Calculated properties

Calculations on the etch step (*Si)(*SiH)Si(OH)2 + H2O(g) + H2O(g) → (*SiH)Si(OH)3 + *SiH + H2O(g) (H2O breaking the Si-Si back bond, with a second H2O as the proton's relay; once the site has reacted with 1 H2O) on Si(110), with one H on each top Si atom (1.25 nm² cell) with r2SCAN+rVV10 (remark: the relay never takes the proton; the saddle covers only a later part of the step) yield a change in the cell's outward dipole (at the transition state, from the surface before the step) of 0.10 e Å.
With r2SCAN on HSE06 geometries, we obtain for Ag in an interstitial position in monoclinic HfO2 [P2_1/c, #14] (charge +2, spin 1/2, about Ci symmetry, nucleus: O with 1 Ag at 2.07 Å and 3 Hf at 2.13 to 2.23 Å, 2.07 Å from the atom with the most spin, mean of 2 alike) a quadrupole coupling eQVzz/h of ¹⁷O of -4.32 MHz and a net spin on the atom (in its Voronoi cell) of 0.153 electrons.
With RPBE//r2SCAN+rVV10, we obtain for the reaction N-H* + Al(NMe2)3 → N-Al(NMe2)2* + HNMe2 (first ligand exchange) on β-Si3N4(0001) with 6.0 NH2 and 6.0 NH per nm² (1.50 nm² cell) (remark: r2SCAN+rVV10 missed its lab check on barriers; the path ends above the lowest product, and the step's own rise may be far lower) an overall barrier (largest rise from any state to a later one, desorption included) of 0.86 eV.
With r2SCAN+rVV10, we obtain for the etch step (*Ge)GeCl3 → *GeCl + GeCl2(g) (GeCl2 leaving; once the site has reacted with 2 HCl) on Ge(100)-2×1 with the dangling bond of every dimer atom saturated by one H (cell area 1.28 nm²) (remark: its k-points omit Γ, so the gap may be too wide) a theoretical gap of the thin slab with its surface states (before the step) of 1.45 eV.
With r2SCAN-D4//ωB97X-D3(BJ), we obtain for the gas-phase dissociative electron attachment e⁻ + NbCl5(NCMe) → NbCl4(NCMe)⁻ (rearranged) + Cl (NCMe: acetonitrile) (remark: not checked against measurements; a ground state's spin is unsure) a thermochemical threshold energy at 0 K of 0.54 eV.
With r2SCAN, we obtain for Na-doped ZnTe (F-43m, 6.25% of Zn sites substituted, 1.1×10²¹ cm⁻³) (periodically arranged neutral impurities, cell dimensions from r2SCAN+rVV10 for the undoped crystal, no spin-orbit interaction) (remark: not checked against measurements) a band velocity relative to the undoped band's (corrected for the array's band folding, at the Fermi surface) of 0.85, a spectral weight kept by the unfolded band (at the Fermi surface) of 79 %, a share of the band on Na (at the Fermi surface) of 0.3 % and a share of the band on the replaced atom before doping (at the Fermi surface) of 1.1 %.
With r2SCAN+rVV10, we obtain for tetragonal (P42/nmc) ZrO2 with Ca on 6.25% of the cation sites and Mo on 6.25% of the cation sites (stress-free, one quasi-random Zr28Ca2Mo2O64 cell) an effective coordination number of O of 3.1 and a mean bond length of O of 2.112 Å.
Calculations on one impact of a neutral 25 eV Ar atom on bare MgO(100) (incident along the normal, aimed at a point 0.1 Å from the highest Mg atom, on a line that passes 0.10 Å from Mg at the top and 0.09 Å from O 2.1 Å below the top, slab at 0 K, at the moment of the greatest force on the projectile) with HSE06 on r2SCAN geometries (remark: not checked against measurements; one trajectory, not a mean) yield a potential energy (relative to the slab at rest and the projectile far away) of 11.21 eV.
Calculations on polar Pca2₁ ZrO2 containing In on 6.25% of cation sites together with compensating O-site vacancies on 1.56% of O sites ((111) film with εxx = εyy = +2% in the film plane, one Zr30In2O63 SQS supercell, homogeneous reversal via space group Pbcm, O atoms traversing the cation planes) with LDA (remark: not checked against measurements) yield a switching barrier of 170.5 meV per formula unit, an energy of the reversed state relative to the start, with the dopants left in place of 13.4 meV per formula unit and a spontaneous polarization (half the charge switched along c) of 70.5 μC/cm².
With r2SCAN, we obtain for an O atom (bonded to 2 Ga and 1 Zn; 4.00 Å from the defect) at an O vacancy with one H 2.1 Å away (charge -1; as H on metal; the missing O was bonded to 1 Ga and 2 Zn; the metals nearest to the vacant site are Zn at 1.4 Å, Ga at 1.6 Å, Zn at 2.8 Å, Zn at 3.4 Å and Zn at 3.6 Å) in amorphous InGaZnO4 (remark: not checked against measurements; a learned potential made the glass; metals trap two of the electrons, and in HSE06 such forms are almost never as stable as charge +1; without the cell's charged background, about 0.2 eV higher per unit of positive charge; with the core hole its sign may differ) an initial-state O 1s binding-energy shift (relative to its element's mean in the defect-free film) of -0.05 eV and an initial-state O 1s binding-energy shift (relative to the same atom without the defect) of -0.09 eV.
With PBEsol on r2SCAN geometries, we obtain for the model's 22 Al atoms bonded to five O in the amorphous Al2O3 in a stack of amorphous Al2O3 MIM capacitor with Mo(110) electrodes (remark: atoms' shifts narrowly missed their lab check; one small model of the interface; the stack has a lower, rebuilt form; the shift's zero is unsure by a few tenths of an eV; the frozen core made Al's shifts 12% off in test molecules) a mean initial-state Al 2p binding-energy shift (relative to the mean line 3 to 5.5 Å from the metal in the amorphous Al2O3) of -0.02 eV, a lowest initial-state Al 2p binding-energy shift (relative to the mean line 3 to 5.5 Å from the metal in the amorphous Al2O3) of -0.47 eV and a highest initial-state Al 2p binding-energy shift (relative to the mean line 3 to 5.5 Å from the metal in the amorphous Al2O3) of 0.70 eV.
With HSE06, we obtain for Ge on the Al site in sapphire (Al2O3) (M_tot = 1 μ_B at q = 0, M_tot = 0 μ_B at q = -1) (remark: one charge is never the lowest (negative U)) a transition level above valence band (0/-1) of 5.26 eV and a transition level below conduction band (0/-1) of 2.85 eV.
Calculations on dissolved Be in RuSi [Pm-3m] (rich limits set by the pure elements or spontaneous vacancies, ignoring other compounds) with r2SCAN (remark: this method missed its lab check; this route is in doubt) yield an equilibrium activation energy of diffusion by Ru vacancies, from its most stable site (Ru-rich) of 6.92 eV and an equilibrium activation energy of diffusion by Ru vacancies, from its most stable site (Si-rich) of 6.11 eV.
Calculations on a Ge dangling bond (backed by two Ge and one Si) with added OH near the interface of SiO2 on relaxed Si0.25Ge0.75(001) (at a depth of 0.5 Å in the Si0.25Ge0.75 from interface 2) with HSE06 (remark: one site in one model; the site was built around H, so may be tight; a lower structure may be missing; not checked against measurements) yield a passivation reaction energy (negative if exothermic) exchanging atoms with O2 molecules and H2 molecules (Fermi level at mid-gap of Si0.25Ge0.75) of -2.94 eV and a passivation reaction energy (negative if exothermic) from H2O, releasing 1/2 H2 (Fermi level at mid-gap of Si0.25Ge0.75) of -0.33 eV.
Calculations on a Ga atom (bonded to 4 O at 1.82 to 1.89 Å) in amorphous In-Ga-Zn oxide (In:Ga:Zn = 5:1:6) (defect-free, quenched sample 7) with r2SCAN with semicore states (remark: such values missed their lab check; a learned potential made the glass; the sign means little, as η is near 1) yield a quadrupole coupling C_Q of ⁷¹Ga of -15.3 MHz.
Calculations on a single adatom of Ni at a step of type A (square microfacet) on Ti(0001) with transition-state theory on r2SCAN+rVV10 with PBEsol's prefactor (remark: this method missed its lab check on barriers) yield a rate per path of descending the step by a hop (25 °C) of 5.5e-08 s⁻¹, a rate per path of descending the step by a hop (100 °C) of 0.00051 s⁻¹, a rate per path of descending the step by a hop (250 °C) of 17 s⁻¹ and a rate per path of descending the step by a hop (400 °C) of 5400 s⁻¹.
With HSE06, we obtain for Cu on Zn's site next to In on Zn's site in wurtzite ZnO [P63mc] (in its lowest form at each charge) (remark: not checked against measurements) a lowest principal value of the elastic dipole (positive if it expands the crystal) (charge 0) of 5.5 eV, a middle principal value of the elastic dipole (positive if it expands the crystal) (charge 0) of 8.1 eV and a highest principal value of the elastic dipole (positive if it expands the crystal) (charge 0) of 9.5 eV.
Calculations on the reaction Ga* + 3 F* + Hacnac(g) → Ga vacancy + GaF2(acnac)(g) + HF(g) (acnac = 4-iminopent-2-en-2-olate) at a top Ga atom (originally bonded to 5 F) on fivefold site of GaF3(01-12) (2.01 nm² supercell) with HSE06-D3(BJ)//r2SCAN+rVV10 (remark: r2SCAN+rVV10 missed its lab check on which materials etch) yield an overall reaction energy per atom removed of 3.08 eV.
With HSE06, we obtain for W on the Ga site in ZB GaAs (charge 0, spin 1/2, about D2d symmetry, nucleus: As with 4 Ga at 2.45 to 2.46 Å, 6.17 Å from the atom with the most spin, mean of 4 alike) (remark: the ground state is unsure; the isotropic part lacks core polarization; in a test radical the isotropic part was over 25% off the all-electron value) a principal ⁷⁵As hyperfine value (smallest in size) of 7.01 MHz, a principal ⁷⁵As hyperfine value (middle in size) of 7.30 MHz and a principal ⁷⁵As hyperfine value (largest in size) of 11.0 MHz.
With HSE06-D3(BJ)//r2SCAN+rVV10, we obtain for the reaction La* + F* + CF3COOH(g) → La(CF3COO)* + HF(g) at a top La atom (originally bonded to 9 F) on (0001)-oriented LaF3 surface (1.33 nm² supercell) (remark: not checked against measurements) a reaction energy of the ligand's uptake of -0.24 eV.
With r2SCAN with semicore states, we obtain for an O atom (bonded to 4 Zn at 1.91 to 2.24 Å) in amorphous In-Zn-O with In:Zn = 1:5 (quenched sample no. 4, free of defects) (remark: such values missed their lab check; a learned potential made the glass) a quadrupole coupling C_Q of ¹⁷O of 3.74 MHz.
Calculations on a Ga atom (bonded to 4 O; to 5 O without the defect; 3.37 Å from the defect) at interstitial H (charge -1; as a hydroxyl; nearest metals Zn at 2.3 Å, In at 2.6 Å, Ga at 2.8 Å, In at 2.9 Å and Zn at 3.0 Å) in amorphous oxide with a metal composition of In:Ga:Zn = 5:1:3 with r2SCAN (remark: such values missed their lab check; a learned potential made the glass; it may ionize in a larger cell; metals trap two of the electrons, and in HSE06 such forms are almost never as stable as charge +1) yield a quadrupole coupling C_Q of ⁷¹Ga of 15.1 MHz and a field-gradient asymmetry η of 0.45.
Calculations on interstitial Pt in In4AsP3 [P-43m] (an ordered alloy) with G0W0 from r2SCAN + r2SCAN+rVV10 relaxation energies (remark: a lower state may be missing; spin-orbit coupling matters here, and is left out; less sure for a partly filled d or f shell; not converged with the cell's size; not checked against measurements) yield a transition level above valence band (+1/0) of 0.35 eV.
With HSE06, we obtain for Mg on Ga's site next to O on P's site in zinc-blende GaP [F-43m] (charge -1, spin 1/2, about Cs symmetry, nucleus: Ga with 3 P at 2.36 to 2.38 Å, with the most spin) a net spin on the atom (in its Voronoi cell) of 0.419 electrons, a net s spin on the atom (in its PAW sphere) of 0.123 electrons, a net p spin on the atom (in its PAW sphere) of 0.214 electrons and a net d spin on the atom (in its PAW sphere) of -0.002 electrons.